Formula & Space group & Case & Method & Remark & Result \\
\hline
zinc-blende gallium arsenide & F-43m & O_As defect, M_tot = 0 μ_B at q = +1, M_tot = 1 μ_B at q = 0 & HISS & one charge is never the lowest (negative U); such values missed their lab check & emission width at 0 K (hole capture at charge 0) 0.20 eV \\
(CH3)3CNH2 adsorbed on Mo(110) with a precoverage of 1.8 CH2CHCHCH2 nm⁻² & - & simulation cell of 1.12 nm² in the surface plane & rev-vdW-DF2 & this method missed its lab check on clean surfaces; the layer has a lower arrangement that the search missed & adsorption energy (negative if bound) -1.15 eV; change in adsorption energy from the clean surface (positive if weaker) 0.19 eV \\
amorphous InGa3Zn2O8 capped with amorphous HfO2 & - & Al on Ga's site with added H (charge +1; 1.4 Å into the amorphous InGa3Zn2O8 from the interface; nearest its centre are Al at 1.6 Å, H at 1.6 Å and O at 1.8 Å) in a stack & PBEsol on HSE06 geometries & atoms' shifts narrowly missed their lab check; one small model of the interface & initial-state Ga 2p binding-energy shift caused by the defect (one atom 3.8 Å from the defect's centre) 0.16 eV; initial-state Hf 4f binding-energy shift caused by the defect (one atom 3.9 Å from the defect's centre) 0.14 eV; initial-state O 1s binding-energy shift caused by the defect (one atom 4.0 Å from the defect's centre) 0.19 eV; initial-state Zn 2p binding-energy shift caused by the defect (one atom 4.2 Å from the defect's centre) 0.14 eV; initial-state O 1s binding-energy shift caused by the defect (one atom 4.2 Å from the defect's centre) 0.21 eV \\
wurtzite AlN & P63mc & As on Al's site, net spin 1 μB at charge -3 and 0 μB at charge -4 & DFT-r2SCAN & one charge is never the lowest (negative U); an unsure charge correction; one charge would lose its carrier to a band; this method missed its lab check & transition level above valence band (-3/-4) 5.02 eV; transition level below conduction band (-3/-4) -0.11 eV \\
theta-alumina & - & (Mg_Al + F_O) complex, charge -1, spin 1/2, on the O site with 3 Al at a mean 1.83 Å and the Al site with 6 O at a mean 1.93 Å, about C1 symmetry, nucleus: O with 4 Al at 1.80 to 1.98 Å, 1.8 Å from the atom with the most spin & DD-PBE0 on HSE06 geometries & this charge is never the stable one & isotropic ¹⁷O hyperfine coupling a -77.7 MHz; axial ¹⁷O hyperfine coupling b (A∥ = a + 2b) -5.40 MHz; quadrupole coupling eQVzz/h of ¹⁷O -0.41 MHz; net spin on the atom (in its Voronoi cell) 0.048 electrons \\
molybdenum disilicide (MoSi2) & I4/mmm & (001) cleavage through a layer of substitutional Pd on Mo sites, C11b structure, 2.44 Pd per nm² or 1 per 4 primitive cells of the plane, charge-neutral cell, cleaved between atomic planes 1.33 Å apart, Si-terminated on both sides & DFT-r2SCAN & not checked against measurements & change in the rigid work of separation per Pd atom (from the pure crystal's) -1.87 eV; peak traction (in rigid separation) 31.7 GPa; relative change in the peak traction (from the pure crystal's) -10.3 % \\
(101) surface of α-cristobalite SiO2 with 4.9 Q³ silanols per nm² & - & reaction Ge-O-H* + InMe3 → Ge-O-InMe2* + CH4 (next cycle's ligand exchange; following O-H* + GeCl4 → O-GeCl3* + HCl and then O-GeCl3* + H2O → O-GeCl2(OH)* + HCl and then O-GeCl2(OH)* + H2O → O-GeCl(OH)2* + HCl and then O-GeCl(OH)2* + H2O → O-Ge(OH)3* + HCl; the grafted Ge is bonded to one O of the surface), periodic cell with a 1.63 nm² cross section & transition-state theory on r2SCAN+rVV10 & this method missed its lab check on barriers & log10 of the rate of crossing the barrier in s⁻¹ (from the gas at 1 Torr, per free site, 100 °C) 4.3; log10 of the rate of crossing the barrier in s⁻¹ (from the gas at 1 Torr, per free site, 200 °C) 3.5; log10 of the rate of crossing the barrier in s⁻¹ (from the gas at 1 Torr, per free site, 300 °C) 2.9; log10 of the rate of crossing the barrier in s⁻¹ (from the gas at 1 Torr, per free site, 400 °C) 2.6; log10 of the rate constant of crossing the barrier in s⁻¹ (from the adsorbed state, 100 °C) 5.2; log10 of the rate constant of crossing the barrier in s⁻¹ (from the adsorbed state, 200 °C) 6.7 \\
•Ga≡N3 defect near the interface of Si3N4 on polar-face GaN & - & 0.6 Å into the GaN from interface 1, the Ga face, (0001), of GaN against Si3N4, total charge 0, reaction: Ga• + HF → Ga-F + H & DFT-r2SCAN & one path at one site in one model; the released atom ends up bonded, not free; an end point may not be fully relaxed; more than one step, with one saddle converged; not checked against measurements & energy of the transition state relative to the neutral dangling bond alone and HF in the gas 0.63 eV \\
COOH(ads) → CO(ads) + OH(ads) on Ni2Al3(10-11) with Al termination & - & - & RPBE//rev-vdW-DF2 & not checked against measurements & reaction energy (each species adsorbed separately) -0.71 eV \\
fourth intermediate in the aqueous cleavage of the Si-O bond of SiF3-OSi(NH2)3 (a cluster model of silicon oxynitride) by H3PO4 & - & 3 further explicit waters, etchant at 1 mol/L, associative path; at this point: adduct & ωB97M-V/SMD//B3LYP-D4 & - & Si-O Wiberg bond order (bond to the leaving group) 0.34; intrinsic atomic orbital charge on the central Si 1.95 e; intrinsic atomic orbital charge on the leaving O -0.85 e \\
Mo in place of Al at the NiAl(110)/AlN(000-1) (wurtzite, N-terminated) coincidence interface & - & one impurity atom per 0.93 nm², near-coincidence match of 8:11 surface cells, in-plane rotation 12.4°, misfit accommodated by straining AlN 3.7% and -2.7% & DFT-r2SCAN & this method missed its lab check; an idealized interface, with no sites tried inside the AlN; the conductor would break within itself first & Rice-Wang change in the work of separation per solute atom (negative if embrittling) (solute on the NiAl fracture surface) -0.08 eV; change in the work of separation per area (solute on the NiAl fracture surface) -0.01 J/m² \\
amorphous In-Ga-Zn oxide (In:Ga:Zn = 1:4:1) & - & O atom (bonded to 1 In, 1 Ga and 1 Zn; 2.01 Å from the defect) at interstitial H (charge -1; as a hydroxyl; nearest metals Ga at 2.5 Å, In at 2.7 Å, In at 2.8 Å, In at 3.2 Å and Ga at 3.2 Å) & LAK on r2SCAN geometries & such values missed their lab check; a learned potential made the glass; metals trap two of the electrons, and in HSE06 such forms are almost never as stable as charge +1 & quadrupole coupling C_Q of ¹⁷O 4.18 MHz \\
anatase TiO2 & I41/amd & Co on Ti's site, charge -2, spin 3/2, about C2 symmetry, nucleus: Ti with 6 O at 1.83 to 2.00 Å, 3.76 Å from the atom with the most spin, mean of 2 alike & DD-PBE0 on HSE06 geometries & - & net spin on the atom (in its Voronoi cell) 0.017 electrons \\
YAG garnet & - & Ba_Y defect & DFT-r2SCAN & - & distance from the Ba atom to its nearest neighbour, O (charge 0) 2.46 Å; displacement of the Ba atom from the lattice site (charge 0) 0.04 Å; distance from the Ba atom to its nearest neighbour, O (charge -1) 2.52 Å; displacement of the Ba atom from the lattice site (charge -1) 0.01 Å \\
unpassivated silicon (100) in the p(2×2) tilted-dimer structure & - & Hf atom (bonded to 4 N, and to 2 Si of the surface) of intact adsorbed Hf(NEtMe)4, adsorbed at a surface density of 0.42 × 10¹⁴ per cm² & r2SCAN on r2SCAN+rVV10 geometries & less sure, as electrons probably drifted into a level that the hole pulls down & Bader charge of Hf (with the core hole, counting its charge) 2.08 e; adsorbate's gain of Bader electrons with the core hole (which overstates the charge transfer) 0.59 \\
cation–anion codoped Pca2₁ ZrO2 (Al on 3.12% of cation sites, H on 1.56% of anion sites) & - & cell relaxed to zero stress, single Zr31AlO63H SQS, lowest-energy polarization inversion path found with no imposed uniformity, 32 f.u. & DFT-PBEsol & not checked against measurements & switching barrier 33.4 meV per formula unit \\